Computed values

Crystal  Space group  System  Method  Remark  Result
Heusler Ni<sub>2</sub>CuSn  -  +3% [110]/[001] shear strain  v2-sregTM  -  theoretical band gap 0.0 eV
tetragonal YIrFeB<sub>2</sub>  I-4m2, #119  -  MACE-MPA-0 (machine-learned potential)  -  atomic volume 13 Å³/atom
rhombohedral Sn<sub>5</sub>C<sub>4</sub>O  R-3m, #166  -  DFT-PBEsol  without LO-TO splitting  top zone-centre optical mode 432 cm-1
tetragonal CaTeSe<sub>2</sub>  P4mm, #99  using the BaTeSe<sub>2</sub> cell parameters  DFT-PBEsol  -  avg. NN distance r<sub>NN</sub> 2.837 Å; mean distance between the calcium site and the 8 closest atoms 3.454 Å
hexagonal V<sub>2</sub>CSb  P6<sub>3</sub>/mmc, #194  ε<sub>biax</sub> = +1.5% in the (0001) plane  DFT-r2SCAN  -  (0001) out-of-plane strain -1.108 %
orthorhombic GaInPAs  Pmm2, #25  -  RPA@r²SCAN  -  E<sub>form</sub> -0.4 eV/atom
IrCu15  P-6m2  -  DFT-r2SCAN  -  compression modulus 172 GPa
tetragonal Au<sub>3</sub>InSn<sub>2</sub>  P4mm, #99  -  r²SCAN+rVV10  -  atomic volume 22 Å³/atom
tetragonal Zr<sub>2</sub>RhNiCu<sub>2</sub>In<sub>2</sub>  P-4m2, #115  -  HISS  -  near-Fermi-level density of states (DOS, window half-width ≈ 0.2 eV) 0.437 states/eV per atom
Ce2Se2BrCl  P-4m2  +2% uniaxial strain along [001]  DFT-PBEsol  -  lattice parameter along the a axis 4.302 Å; c-axis length 7.941 Å; crystallographic density D<sub>x</sub> 6.253 g/cm³; avg. NN distance r<sub>NN</sub> 2.986 Å; shortest Se nearest-neighbour distance 2.971 Å; maximum distance from Se to its first-shell neighbors 3.773 Å
rhombohedral Sr<sub>4</sub>Pd<sub>2</sub>Au  R-3m, #166  R-3m ordering, 100% unlike pairs  DFT-r2SCAN  -  near-Fermi-level density of states (DOS, window half-width ≈ 0.4 eV) 0.542 states/eV per atom
Ru2HfGe2  I4/mmm  -  rVV10  -  atomic volume 17 Å³/atom
orthorhombic Li<sub>2</sub>CdSiS<sub>2</sub>Se<sub>2</sub>  Fmm2, #42  -  DFT (LDA)  -  theoretical band gap 1.7 eV
orthorhombic Ba<sub>4</sub>NiNbO<sub>8</sub>  Cmmm, #65  -  SevenNet-0 (machine-learned potential)  -  wavenumber of the lowest-lying optical phonon at the Brillouin zone centre (negative if imaginary) 75.24 cm-1
rhombohedral Ba<sub>3</sub>Bi<sub>2</sub>  R-3c, #167  -  MACE-MPA-0 (machine-learned potential)  -  C<sub>44</sub> 8.25 GPa; Hill-averaged Poisson ratio 0.326; longitudinal wave speed c<sub>L</sub> in a polycrystal 2.287 km s⁻¹; polycrystalline transverse sound velocity 1.162 km s⁻¹; Debye temperature (elastic) 101.3 K
monoclinic In<sub>2</sub>Al<sub>4</sub>PSb<sub>5</sub>  Cm, #8  -  DFT-r2SCAN  -  atomic volume 30 Å³/atom
tetragonal Ta<sub>4</sub>CoFe<sub>3</sub>  P4/mmm, #123  -  PET-OMat-S (machine-learned potential)  -  wavenumber of the lowest-lying optical phonon at the Brillouin zone centre (negative if imaginary) 92.89 cm-1
NiAu5Ag2  I4/mmm  -  DFT-HSE06  -  theoretical band gap 0.0 eV
monoclinic MnBSn  P2<sub>1</sub>/m, #11  -  DFT-r2SCAN  -  crystallographic density D<sub>x</sub> 7.888 g/cm³; avg. NN distance r<sub>NN</sub> 2.093 Å; lattice parameter along the a axis 4.585 Å; lattice parameter b 3.088 Å; c-axis length 5.540 Å; conventional-cell β 98.06 deg
rhombohedral Sc<sub>5</sub>CuSe<sub>6</sub>S<sub>2</sub>  R3m, #160  ε<sub>biax</sub> = -1% in the (0001) plane  N12-SX  -  theoretical band gap 1.8 eV
Hf2ZrSnS8  P1  at 1.5 GPa  HSE06+D3(BJ)  -  theoretical minimum direct energy gap 1.514 eV
monoclinic RuCo<sub>2</sub>Ni  Cm, #8  +2.25% [100]/[010] shear strain  DFT (LDA)  -  near-Fermi-level density of states (DOS, window half-width ≈ 0.2 eV) 1.567 states/eV per atom; average electron speed at the Fermi level 2.322 10⁵ m/s; spin polarisation in the vicinity of the Fermi level -9.14 %; max. atomic spin moment m<sub>s</sub> 0.984 μ_B
NpBi  Fm-3m  -  MACE-MPA-0 (machine-learned potential)  -  E<sub>form</sub> 0.1 eV/atom
tetragonal TiNi<sub>6</sub>As  P4/mmm, #123  -  DFT-r2SCAN  -  E<sub>form</sub> -0.3 eV/atom